First-principles data

Task: estimate the r2SCAN + Landauer transport result for the CsCl-type NiAl Σ75 (3 -4 0)/(2 -11 10) asymmetric grain boundary (52.2°) decorated with C interstitials (number 3 of 108 candidate sites, most stable first, ranked by a machine-learned force field, solute areal density 0.81 nm⁻²) (remark: this method missed its lab check on pure metals' clean boundaries; may depend on the cell's size; may not be converged).
Answer: ΔγGB (specific resistance change from the clean GB) 0.021 fΩ m², resistance–area product (RA) 0.743 fΩ m², 1 − T̄ for electrons incident from the (3 -4 0) grain (T̄ = mean transmission probability) 43.1 %, 1 − T̄ for electrons incident from the (2 -11 10) grain (T̄ = mean transmission probability) 43.6 % and area-normalized Landauer conductance 0.5835 ×10¹⁵ S/m²

Task: estimate the LAK + Landauer transport result for interstitial C at the asymmetric 61.9° grain boundary (1 -5 5)/(-7 -1 1) (Σ17) in bcc Mo (site ranked 41 of 64 from the most stable by a learned potential, 0.71 solute atoms per nm²) (remark: the same calculation in r2SCAN missed its lab check on pure metals' clean boundaries; may depend on the cell's size).
Answer: ΔγGB (specific resistance change from the clean GB) 0.045 fΩ m², resistance–area product (RA) 1.07 fΩ m², 1 − T̄ for electrons incident from the (1 -5 5) grain (T̄ = mean transmission probability) 54.1 %, 1 − T̄ for electrons incident from the (-7 -1 1) grain (T̄ = mean transmission probability) 56.8 % and area-normalized Landauer conductance 0.5184 ×10¹⁵ S/m²